{"formula": "isolated neutral Ne–Rh atom pair", "case": "lowest-lying electronic state obtained", "xc": "scalar-relativistic r2SCAN", "E(next) − E(lowest) for the electron configurations found at R = 2.4 Å [eV]": 0.10, "E(next) − E(lowest) for the electron configurations found at R = 2.6 Å [eV]": 0.06, "E(next) − E(lowest) for the electron configurations found at R = 2.8 Å [eV]": 0.03}
{"formula": "amorphous In-Ga-Zn oxide (In:Ga:Zn = 1:3:6)", "case": "O atom (neighbours Ga at 1.87 Å (which has 4 O), Zn at 2.07 Å (4 O), Zn at 2.07 Å (4 O), In at 2.24 Å (5 O)), defect-free, quenched sample 3, 1 eV broadening, energy scale calibrated to ZnO's measured peak", "xc": "LAK with a full core hole on r2SCAN geometries", "remark": "such values missed their lab check; a learned potential made the glass", "O K-edge XANES onset energy at σ = 0.25 Mb [eV]": 532.13, "O K-edge absorption centroid position in the 528–548 eV window [eV]": 538.67, "1st peak energy in O K-XANES (of 3 peaks) [eV]": 534.5, "O K-edge NEXAFS peak energy (2nd peak out of 3) [eV]": 537.7, "energy of the 3rd of 3 peaks in the O K-edge XAS spectrum [eV]": 544.0}
{"formula": "vacancy-compensated Ca-doped Pca2₁ ZrO2, Ca on 3.12% of cation sites and vacancies on 1.56% of O sites", "case": "on a (001) polar-phase template at +3% epitaxial strain, in its own energetically favored orientation, one Zr31CaO63 quasirandom configuration", "xc": "DFT (PBEsol)", "remark": "not checked against measurements", "energy difference from the polar Pca2_1 film, E − E_film(Pca2_1) [meV per formula unit]": -22.7}
{"formula": "wurtzite GaN", "case": "pair made of silicon incorporated on the gallium sublattice and a native nitrogen interstitial, charge state 0, Cs symmetry", "xc": "PBEsol at r2SCAN's lattice", "bond length r(N–N) in the defect center [Å]": 1.434, "smallest bond length r(Si–N) at the defect centre [Å]": 1.674}
{"formula": "amorphous Ga-Zn oxide (Ga:Zn = 1:5)", "case": "O atom (bonded to 3 Zn; to 4 Zn without the defect; 2.98 Å from the defect) at an O vacancy (charge +2; the missing O was bonded to 1 Ga and 2 Zn; nearest metals Zn at 2.0 Å, Ga at 2.0 Å, Zn at 2.5 Å, Zn at 3.2 Å and Ga at 3.2 Å)", "xc": "r2SCAN meta-GGA", "remark": "not checked against measurements; a learned potential made the glass; without the cell's charged background, about 0.2 eV higher per unit of positive charge; with the core hole its sign may differ", "initial-state oxygen 1s core-electron binding energy minus its mean value in the film without defects [eV]": -0.19, "O 1s BE shift (initial state only, same atom, defective minus pristine) [eV]": 0.10}
{"formula": "amorphous In-Ga-Zn oxide (In:Ga:Zn = 10:1:1)", "case": "O atom (bonded to 4 In; 2.77 Å from the defect) at an O vacancy (charge +2; the missing O was bonded to 3 In; nearest metals In at 1.7 Å, In at 2.3 Å, In at 2.4 Å, In at 3.1 Å and In at 3.3 Å)", "xc": "HSE06 on r2SCAN geometries", "remark": "such values missed their lab check; a learned potential made the glass; includes a lasting rearrangement of the glass", "¹⁷O QCC (C_Q) [MHz]": -2.64}
{"formula": "dissociation of adsorbed Si2H6 into adsorbed SiH3SiH2 and H on (CH3)3CN-precovered Mo(110) (1.7 (CH3)3CN per nm²)", "case": "1.75 nm² surface supercell", "xc": "harmonic transition-state theory on optB88-vdW//rev-vdW-DF2", "remark": "the same calculation in rev-vdW-DF2 missed its lab check on clean surfaces' barriers; an adsorbed state may be short-lived; only a state on top of the layer, and a chemisorbed one may have been missed; it may split as it lands; the saddle is mainly another motion than the bond's breaking", "decadic logarithm of the forward rate coefficient in s⁻¹ at 200 °C": 11.1, "decadic logarithm of the forward rate coefficient in s⁻¹ at 300 °C": 11.2, "decadic logarithm of the forward rate coefficient in s⁻¹ at 400 °C": 11.2}
{"formula": "otherwise H-saturated 4H-SiC(000-1)", "case": "reaction C3H8(g) → CH(CH3)2* + H* (dissociative adsorption) at two neighbouring top atoms (bare C and bare C), surface cell area 0.98 nm²", "xc": "RPBE//r2SCAN+rVV10", "remark": "r2SCAN+rVV10 missed its lab check on barriers; a lower path may exist; a spin crossing wasn't calculated", "activation energy from the adsorbed state [eV]": 0.56, "TS energy vs. separated reactants [eV]": 0.74, "energy barrier of the reverse step [eV]": 2.69, "overall activation energy, largest rise from any state to a later one [eV]": 0.74}
{"formula": "Ru2LaAs2", "sg": "I4/mmm", "case": "at the r2SCAN equilibrium geometry", "xc": "DFT (PBEsol)", "product of bulk resistivity and electron mean free path for current along a, with constant mean free path [×10⁻¹⁶ Ω m²]": 22.7, "c-axis ρ₀λ figure of merit in the constant-mean-free-path approximation [×10⁻¹⁶ Ω m²]": 8.82, "ρ×λ figure of merit (constant mean free path, from the isotropic average of the conductivity tensor) [×10⁻¹⁶ Ω m²]": 14.9}
{"formula": "a-InGaO (In:Ga = 3:1)", "case": "Ga atom (neighbours O at 1.80, 1.81 and 1.90 Å; nearest metal Ga at 3.03 Å; 1.95 Å from the defect) with the most spin in its sphere at an O vacancy (charge +1; the missing O was bonded to 2 In and 1 Ga; nearest metals Ga at 2.0 Å, In at 2.3 Å, In at 2.4 Å, Ga at 2.9 Å and In at 3.5 Å)", "xc": "r2SCAN meta-GGA", "remark": "not checked against measurements; a learned potential made the glass; it may ionize in a larger cell; this method's Ga and In couplings were 30 to 70% too small in two measured radicals; the isotropic part lacks core polarization; this form is never the stable one in HSE06", "isotropic ⁶⁹Ga hyperfine interaction A_iso [MHz]": 1136, "gallium-69 principal hyperfine value of least magnitude [MHz]": 1097, "⁶⁹Ga hyperfine principal value (intermediate in magnitude) [MHz]": 1099, "⁶⁹Ga hyperfine coupling A_zz (largest-magnitude principal value) [MHz]": 1213}
{"formula": "ferroelectric TaLiO3", "sg": "R3c", "case": "copper incorporated on the lithium sublattice", "xc": "DD-RSH-CAM", "remark": "this method missed its lab check on levels", "0–0 transition energy for hole capture starting from charge state 0 [eV]": 4.83, "reorganization energy for hole capture by the q = 0 defect [eV]": 1.41, "mean phonon energy E_ph for capture of a hole by the 0 charge state [meV]": 55, "lower-bound estimate of the Huang–Rhys parameter S for hole trapping in charge state 0": 25.9, "classical nonradiative hole-trapping barrier (defect charge 0 before capture) [eV]": 2.07, "vertical emission energy for radiative hole capture by the 0 state [eV]": 3.42}
{"formula": "Ba-alloyed SrHfO3 perovskite with 4 Ba on the Sr sublattice per 8 formula units", "case": "1 SQS, SG Pmm2, stress = 0, pseudocubic a ≤ b ≤ c", "xc": "DFT (PBEsol)", "remark": "the same calculation in r2SCAN+rVV10 missed its lab check", "frequency of the a-polarised soft phonon [cm^-1]": 37, "soft-mode frequency along the b axis [cm^-1]": 68, "frequency of the soft mode polarized along c [cm^-1]": 123, "relative contribution of the soft mode to the lattice dielectric constant along a": 0.12, "relative contribution of the soft mode to the lattice dielectric constant along b": 0.11, "c-axis soft-mode contribution normalized to the c-axis ionic dielectric constant": 0.13}
{"formula": "interstitial H atom in the vicinity of the a-ZrO2/a-Al2O3 interface", "case": "site in a-Al2O3 at 0.6 Å from interface no. 1, bound to 1 O in the +1 state and to 2 Zr in the -1 state", "xc": "HSE06 hybrid DFT", "remark": "one site in one model; one charge is only metastable; this method missed its lab check", "+1/0 trap level above the valence band edge of amorphous ZrO2 [eV]": 5.38, "E_c − E(+1/0), amorphous ZrO2 [eV]": -0.32, "+1/0 trap level above the valence band edge of amorphous Al2O3 [eV]": 5.41, "E_c − E(+1/0), amorphous Al2O3 [eV]": 0.03}
{"formula": "Si2ON2", "sg": "Cmc21", "case": "interstitial zinc, optimal growth conditions for doping, Zn at 0 eV on a chemical-potential scale where the pure element is 0", "xc": "r2SCAN with HSE06 band edges", "remark": "a lower state may be missing; not checked against measurements", "formation energy at the VBM for charge state +1 [eV]": 0.11, "formation energy at the VBM for charge state 0 [eV]": 3.60, "formation energy at the VBM for charge state -1 [eV]": 9.78, "formation energy at the VBM for charge state -2 [eV]": 15.18, "formation energy with the Fermi level at midgap [eV]": 3.42}
{"formula": "reaction Ru(dmbd)(CO)2* → Ru(CO)2* + dmbd* on Ru/Si-terminated CsCl-type RuSi(110)", "case": "dmbd: 2,3-dimethylbutadiene", "xc": "harmonic transition-state theory on r2SCAN+rVV10//rev-vdW-DF2", "remark": "the same calculation in rev-vdW-DF2 missed its lab check on barriers; the saddle has no imaginary mode on a rigid slab", "decadic logarithm of the forward rate coefficient in s⁻¹ at 200 °C": 1.2, "decadic logarithm of the forward rate coefficient in s⁻¹ at 300 °C": 3.3, "decadic logarithm of the forward rate coefficient in s⁻¹ at 400 °C": 4.7, "common logarithm of the rate constant of the back reaction in s⁻¹ per site, at 300 °C and unit coverages": 3.7}
{"formula": "β-Si3N4", "case": "arsenic incorporated on the silicon sublattice, q = -1, As relaxed into a vacancy–As_i-like complex, phonon–electron scattering omitted, n_def = 1 × 10^20 cm^-3", "xc": "r2SCAN + T-matrix and Boltzmann transport", "remark": "this method missed its lab check on dopants that give free carriers; the defect's scattering is probably a little low; this method makes the pure crystal's conductivity far too high", "average phonon-defect relaxation rate 1/τ at 2 THz, force-constant change only [ns⁻¹]": 0.70, "average phonon-defect relaxation rate 1/τ at 3 THz, force-constant change only [ns⁻¹]": 9.1, "average phonon-defect relaxation rate 1/τ at 4 THz, force-constant change only [ns⁻¹]": 12, "average phonon-defect relaxation rate 1/τ at 6 THz, force-constant change only [ns⁻¹]": 140, "average phonon-defect relaxation rate 1/τ at 8 THz, force-constant change only [ns⁻¹]": 150, "average phonon-defect relaxation rate 1/τ at 12 THz, force-constant change only [ns⁻¹]": 130}
{"formula": "CH3_ad → CH2_ad + H_ad on PtSi (011) (Si-terminated, axes b < a < c)", "xc": "optB88-vdW//rev-vdW-DF2", "remark": "the same calculation in rev-vdW-DF2 missed its lab check", "activation energy (E_a) relative to the adsorbed reactant state [eV]": 1.95}
{"formula": "GaPtLi2", "sg": "F-43m", "case": "orientation-averaged, single crystal, diffuse surface scattering (p = 0)", "xc": "RPBE + a Boltzmann size-effect model", "remark": "not checked against measurements; its bulk resistivity comes from a calculation that missed its lab check", "295 K resistivity of a 5 nm-thick film [micro-ohm cm]": 18.3, "295 K resistivity of a 10 nm-thick film [micro-ohm cm]": 14.0, "295 K resistivity of a 20 nm-thick film [micro-ohm cm]": 11.8, "295 K resistivity of a 50 nm-thick film [micro-ohm cm]": 10.5}
{"formula": "the reaction SiHN(C(CH3)(NCH(CH3)2))(CH(CH3)2)* → iPr-amd* + SiH* on Ni-terminated δ-Ni2Si(100) (axes b < a < c)", "case": "iPr-amd: N,N'-diisopropylacetamidinate", "xc": "harmonic transition-state theory on r2SCAN+rVV10//rev-vdW-DF2", "remark": "the same calculation in rev-vdW-DF2 missed its lab check on barriers", "decadic logarithm of the forward rate coefficient in s⁻¹ at 200 °C": 1.2, "decadic logarithm of the forward rate coefficient in s⁻¹ at 300 °C": 3.2, "decadic logarithm of the forward rate coefficient in s⁻¹ at 400 °C": 4.7, "common logarithm of the rate constant of the back reaction in s⁻¹ per site, at 300 °C and unit coverages": 5.0}
{"formula": "reaction 3 Ir(CH2CHCH2)3(g) + 5/2 Si2H6(g) → Ir3Si5(s) + 9 CH3CHCH2(g) + 3 H2(g)", "xc": "rev-vdW-DF2", "remark": "this method missed its lab check, putting depositions too far uphill", "reaction energy from total electronic energies [eV]": -12.87, "Gibbs free energy of reaction at 200 °C and 1 bar partial pressure of each gas [eV]": -17.32, "Gibbs free energy of reaction at 300 °C and 1 bar partial pressure of each gas [eV]": -18.32, "Gibbs free energy of reaction at 400 °C and 1 bar partial pressure of each gas [eV]": -19.30}
{"formula": "dissociative electron attachment to gas-phase TiCl(NH3) yielding Cl⁻ and Ti(NH3)", "xc": "CCSD(T)//ωB97X-D3(BJ)", "remark": "not checked against measurements; a ground state's spin is unsure", "thermodynamic threshold energy at 0 K [eV]": 1.15}
{"formula": "isolated neutral C–Xe atom pair", "case": "most stable electronic state found, E = 0 for the dissociated atoms", "xc": "scalar-relativistic r2SCAN", "remark": "not checked against measurements", "pair potential V(r) at r = 0.15 Å [eV]": 10569.6, "pair potential V(r) at r = 0.2 Å [eV]": 6125.3, "pair potential V(r) at r = 0.25 Å [eV]": 3799.4, "pair potential V(r) at r = 0.3 Å [eV]": 2505.3, "pair potential V(r) at r = 0.35 Å [eV]": 1748.4, "pair potential V(r) at r = 0.4 Å [eV]": 1270.8}
{"formula": "(Ca, Nb)-codoped w-GaN with Ca on 4.17% and Nb on 2.08% of cation sites", "case": "zero stress, one Ga45Ca2NbN48 special quasirandom structure (SQS), single-domain", "xc": "r2SCAN meta-GGA", "remark": "not checked against measurements", "second-order elastic constant C11 [GPa]": 331, "second-order elastic constant C12 [GPa]": 129, "second-order elastic constant C13 [GPa]": 100, "second-order elastic constant C33 [GPa]": 352, "second-order elastic constant C44 [GPa]": 88}
{"formula": "amorphous TiO2 with 4.1 OH per nm²", "case": "ethanol adsorbed, 1.46 nm² cell", "xc": "optB88-vdW//r2SCAN+rVV10", "remark": "not checked against measurements; one patch of a glass that a learned potential made", "non-dissociative adsorption energy (negative if bound) [eV]": -1.16}
{"formula": "AlPt", "sg": "P213", "case": "substrate-free layer, 1.46 nm thick, parallel to the (100) plane, 12 atomic layers, both surfaces Al/Pt-terminated and cleaved 0.92 Å above the next Al/Pt layer", "xc": "r2SCAN meta-GGA", "N(E_F) [states/(eV atom)]": 0.174}
{"formula": "HCOOH adsorbed on α-quartz SiO2(0001) with 9.7 geminal silanols per nm²", "case": "coverage 0.70 per nm², intact", "xc": "r2SCAN+rVV10", "adsorbate net charge from Bader analysis [e]": 0.00, "adsorption-induced change in vacuum level, ΔE_vac [eV]": -0.53}
{"formula": "alpha-AlF3 (01-12), 6-fold coordinated site", "case": "ligand transfer F* + Hacac → acac* + HF, which hands acac to a top Al atom (originally bonded to 6 F), surface unit cell of 1.92 nm²", "xc": "transition-state theory on r2SCAN+rVV10", "remark": "this method missed its lab check on barriers; a lower path may exist; the barrier may be largely the molecule's release from another site", "log10 of the kinetic constant in s⁻¹ for the adsorbed molecule passing over the barrier at 150 °C": -12.1, "log10 of the kinetic constant in s⁻¹ for the adsorbed molecule passing over the barrier at 250 °C": -7.3, "log10 of the kinetic constant in s⁻¹ for the adsorbed molecule passing over the barrier at 350 °C": -4.1}
{"formula": "monoclinic HfO2", "sg": "P21/c", "case": "pair made of silicon incorporated on the hafnium sublattice and interstitial nitrogen, charge 0, spin 1/2, about C1 symmetry, nucleus: Hf with 6 O at 2.03 to 2.21 Å and 1 N at 2.32 Å, 2.32 Å from the atom with the most spin", "xc": "PBEsol on HSE06 geometries", "remark": "this charge is never the stable one", "spin density integrated over the atom's Voronoi cell [electrons]": 0.003}
{"formula": "Lu3Cu4Si4", "sg": "Immm", "case": "r2SCAN structure, axes a < b < c", "xc": "r2SCAN with spin–orbit coupling + Boltzmann transport with a constant relaxation time", "remark": "the same calculation in r2SCAN missed its lab check on Hall coefficients for a constant mean free path; a component's sign depends on the scattering that is assumed; so anisotropic that a polycrystal's value can lie far from the mean", "low-field ordinary Hall constant at 295 K for a field applied along the a direction (positive if hole-like) [×10⁻¹⁰ m³/C]": 5.32, "ordinary R_H at 295 K (H ∥ b, low-field limit, negative if electron-like) [×10⁻¹⁰ m³/C]": -1.25, "295 K low-field ordinary Hall coefficient (B along c, electrons negative, holes positive) [×10⁻¹⁰ m³/C]": 9.89, "orientationally averaged weak-field ordinary Hall coefficient at 295 K [×10⁻¹⁰ m³/C]": 4.65}
{"formula": "trisilylamine adsorbed on θ-TaN(0001), with a full layer of NH in the places of the next N", "case": "molecularly adsorbed at 1.12 per nm²", "xc": "r2SCAN+rVV10", "remark": "not checked against measurements; an idealized termination", "adsorption energy E_ads (negative = exothermic) [eV]": -0.55}
{"formula": "gas-phase reaction SrEt2 → SrHEt + C2H4", "xc": "ωB97M-V//PBE0-D3(BJ)", "remark": "not checked against measurements", "molar enthalpy of reaction, Δ_rH_m, at 298 K [kJ/mol]": 86.1, "Gibbs free energy change of the reaction at 298 K and 1 bar [kJ/mol]": 42, "Gibbs free energy change of the reaction at 500 K and 1 bar [kJ/mol]": 10, "Gibbs free energy change of the reaction at 700 K and 1 bar [kJ/mol]": -22}
{"formula": "bare W(110) against amorphous Si3N4 having 4.3 NH2 and 4.3 NH sites per nm²", "case": "initial uptake of MoCl5 after the inhibitor 1,2,4-triazole (100 Pa; a full layer wherever it stays), precursor pressure of 10 Pa", "xc": "transition-state theory on rev-vdW-DF2//r2SCAN+rVV10 (no better than guessing on published processes)", "remark": "this method missed its lab check on sticking probabilities; first steps on ideal surfaces, not a film's selectivity; one patch of a glass that a learned potential made; the limits are for a further step that takes 1 s or no time; the slab has a lower form; this approach missed its lab check on selectivity; uptake on Si3N4 may be too high; uptake on W(110) may be too high", "lower limit of log10 of the uptake-rate ratio W(110)/Si3N4 at 550 °C": 12.6, "upper limit of log10 of the uptake rate on W(110) over that on Si3N4 at 550 °C": 16.0}